With HSE06 on r²SCAN geometries, we obtain for an O atom (bonded to 2 In and 2 Zn at 1.99 to 2.20 Å) in amorphous InGaZnO4 (defect-free, quenched sample 2) (remark: such values missed their lab check; a learned potential made the glass) a ¹⁷O quadrupolar coupling constant C_Q of 2.99 MHz.